{"compound": "the aqueous oxidation of the Si-H bond of SiH2(GeH3)-H (a cluster model of SiGe) by H2O2 with HCl", "system": "3 further explicit waters, etchant at 1 mol/L, its parts already together, one-step oxidation", "method": "ωB97M-V/SMD//B3LYP-D4", "remark": "this method missed its lab check; the change with temperature is unreliable; probably too high, as this functional overestimates saddles with a long O-O bond", "ΔG‡(80 °C, largest rise from reactants or any earlier minimum) [kJ/mol]": 151.6, "base-10 logarithm of the per-bond Eyring rate in s⁻¹ at 80 °C and a pre-associated etchant concentration of 1 mol L⁻¹": -9.6}
{"compound": "monoclinic Ga2O3", "system": "N_O–Vac_O pair, on O bonded to 4 Ga at 2.01 Å on average and O bonded to 3 Ga at 1.87 Å on average, magnetization 0 μB per cell at charge +3 and 1 μB per cell at charge +2", "method": "r2SCAN", "remark": "the pair isn't bound at some charges; one charge would lose its carrier to a band; the host also self-traps holes; such barriers missed their lab check, and real ones can be far lower", "classical hole capture barrier at charge +2 from the configuration coordinate diagram [eV]": 0.76}
{"compound": "saddle-point configuration for an inward O hop at the Sc-terminated ScSi(010) surface", "system": "axes c < a < b, the most weakly bound atom of an adsorbed layer of 5.2 O atoms/nm² (3 per cell), with the others left on the surface, between its most stable site up to 2.15 Å deep and that 2.15 to 4.3 Å deep", "method": "rev-vdW-DF2", "remark": "the saddle leads to a state with a displaced host atom", "maximum host-atom displacement induced by all O atoms in the cell [angstrom]": 0.86, "host deformation energy E_def (per cell, all O atoms combined) [eV]": 1.31}
{"compound": "zircon-type ZrSiO4", "system": "H_i, charge 0, spin 1/2, about C1 symmetry, nucleus: O with 1 Si at 1.61 Å and 2 Zr at 2.16 to 2.19 Å, 2.16 Å from the atom with the most spin", "method": "HSE06", "remark": "this charge is never the stable one", "isotropic hyperfine parameter a for ¹⁷O [MHz]": 5.62, "A_dip(¹⁷O) (A∥ = A_iso + 2A_dip) [MHz]": -2.28, "net unpaired spin inside the atomic Voronoi polyhedron [electrons]": 0.043, "PAW-sphere s spin population of the atom [electrons]": -0.001, "l = 1 component of the spin population in the atom's PAW sphere [electrons]": 0.003}
{"compound": "AlN in the amorphous state", "system": "reaction Al-N + H2S → Al-SH + H-N of one molecule with one Al-N bond, lowest value found among bonds of this type", "method": "rev-vdW-DF2 on r2SCAN+rVV10 geometries", "remark": "the same calculation in r2SCAN+rVV10 missed its lab check on reaction energies; a learned potential made the glass; the search is unsure in glasses with a metal; the attacked bond doesn't fully break", "ΔE_rxn (vs. free molecule + empty glass, negative = favourable) [eV]": 0.37}
{"compound": "cubic AlRu", "space_group": "Pm-3m", "system": "La_Ru", "method": "PBEsol on r2SCAN geometries", "remark": "not checked against measurements", "defect formation energy of dissolved La, chemical potentials fixed by bulk La and bulk Ru [eV]": 2.88}
{"compound": "zincblende AlAs", "system": "Vac_Al–H_i pair, charge 0, C3v symmetry, local vibrational mode: the 2nd highest of 2, a bend or wag of H across its bond to As, 2-fold degenerate", "method": "HSE06 at r2SCAN's lattice", "remark": "the ground state's spin is unsure", "harmonic vibrational frequency (64-site supercell, single k-point) [cm⁻¹]": 550}
{"compound": "α-cristobalite SiO2(101) containing 4.9 Si–H bonds per nm²", "system": "O atom (in HO2; bonded to H and O; donating an H bond to O) of reacted O3 (split into OH (with H from the slab, on Si) and HO2 (with H from the slab, on Si)), 0.61 nm⁻² coverage", "method": "r2SCAN ΔSCF on r2SCAN+rVV10 geometries", "remark": "not checked against measurements; other products may be lower; less sure, as electrons probably drifted into a level that the hole pulls down", "core-level O 1s binding-energy shift relative to O bonded to 2 O in gaseous O3 [eV]": -7.95, "final-state (screening) contribution to the O 1s core-level binding-energy shift relative to O bonded to 2 O in gaseous O3 [eV]": -1.49}
{"compound": "amorphous In-Ga-Zn-O (In:Ga:Zn = 2:1:3)", "system": "O atom (bonded to 1 In, 1 Ga and 2 Zn at 1.85 to 2.33 Å), defect-free, melt-quenched sample 4", "method": "r2SCAN", "remark": "such values missed their lab check; a learned potential made the glass", "C_Q(¹⁷O) [MHz]": 2.21, "EFG asymmetry parameter η": 0.79}
{"compound": "V2AlC", "space_group": "P63/mmc", "system": "N migration by the interstitial mechanism, in the fastest direction, within the (001) plane, under 1 bar of N2, as if the solution stayed dilute and no compound formed", "method": "r2SCAN+rVV10 + harmonic transition-state theory on rescaled r2SCAN geometries and vibrations", "remark": "not checked against measurements; one saddle of the network is mostly a move of host atoms, with an assumed prefactor; beyond the dilute limit, so only a formal value", "log₁₀[Φ/(atoms m⁻¹ s⁻¹)] at 100 °C": 2.3, "log₁₀[Φ/(atoms m⁻¹ s⁻¹)] at 400 °C": 9.2, "log₁₀[Φ/(atoms m⁻¹ s⁻¹)] at 800 °C": 12.5}
{"compound": "W substituting for Cu at the Σ5 (310)[001] symmetric tilt grain boundary in fcc Cu", "system": "one W atom per 0.20 nm² of boundary, pulled along its normal at 0 K with the lateral lattice held, 40-site bicrystal 3.6 Å across at its narrowest with boundaries 12 Å apart, strain counted from the clean bicrystal's length, tension positive", "method": "PBEsol", "normal stress σ_n (ε = 18%) [GPa]": 22.0, "normal stress σ_n (ε = 21%) [GPa]": 23.1, "normal stress σ_n (ε = 22.5%) [GPa]": 23.5}
{"compound": "aqueous [Pb(H3SiO4)(OH)(H2O)2] complex", "system": "seesaw, singlet, ligand bound by 1 O, protonated at O ×3; ligand, in any protonation state: silicate", "method": "ωB97M-V/SMD//B3LYP-D4 with 12 explicit outer waters", "sum of IAO charges on the outer-shell water molecules [e]": 0.00}
{"compound": "HF2⁻-mediated Ti–O bond cleavage in the TiF3-OSi(OH)3 cluster model of titanium silicate in aqueous solution", "system": "with 3 extra explicit water molecules and 1 M etchant, route where the new group first attaches to the metal", "method": "ωB97M-V/SMD//B3LYP-D4", "remark": "this method missed its lab check; includes the metal's uptake of water; the metal may hold too few waters; forms with a further bridge, which can be much lower, were left out", "ΔE_elec of the reactant complex vs. separated reactants [kJ/mol]": -135.6, "relative electronic energy of TS1 (Ti–F formation and H transfer, separated reactants set to zero) [kJ/mol]": -102.0, "electronic energy change from the separated reactants to the first intermediate (metal bearing a new group other than water, bond still intact) [kJ/mol]": -148.1, "electronic energy of the second transition state (formation of the Ti–F bond) with respect to the isolated reactants [kJ/mol]": -119.5, "E_el(INT2) − E_el(separated reactants) with the bond intact and a new non-H2O ligand on the metal [kJ/mol]": -153.9, "electronic energy change from the separated reactants to transition state 3 (hydrogen transfer) [kJ/mol]": -156.8}
{"compound": "Ta2C", "space_group": "P-3m1", "system": "Mg on Ta's site, rich limits set by the pure elements or spontaneous vacancies, ignoring other compounds", "method": "r2SCAN", "remark": "not checked against measurements", "dissolution energy of Mg from bulk Mg (Ta-rich) [eV]": 2.27, "dissolution energy of Mg from bulk Mg (C-rich) [eV]": 1.17}
{"compound": "HfO2", "space_group": "Pca21", "system": "Zr on Hf's site next to interstitial O, charge 0, at a 3-fold site of O, C1 symmetry, local vibrational mode: the only one, mainly a stretch of O-O", "method": "r2SCAN", "remark": "its lab check passed, but had no case like this", "harmonic frequency ω [cm⁻¹]": 951, "harmonic wavenumber after ¹⁶O → ¹⁸O isotopic substitution of the defect's oxygen [cm⁻¹]": 923, "harmonic LVM frequency (¹⁸O instead of ¹⁶O on one atom 1.45 Å away from the defect oxygen) [cm⁻¹]": 928}
{"compound": "amorphous In-Ga-Zn-O (In:Ga:Zn = 4:1:1)", "system": "In atom (bonded to 6 O; 2.67 Å from the defect) at interstitial H (charge -1; as a hydroxyl; nearest metals In at 2.5 Å, In at 2.7 Å, In at 2.8 Å, In at 3.2 Å and In at 3.3 Å)", "method": "HSE06 on r2SCAN geometries", "remark": "such values missed their lab check, which had only other elements; a learned potential made the glass; metals trap two of the electrons, and in HSE06 such forms are almost never as stable as charge +1; includes a lasting rearrangement of the glass", "¹¹⁵In C_Q [MHz]": 105}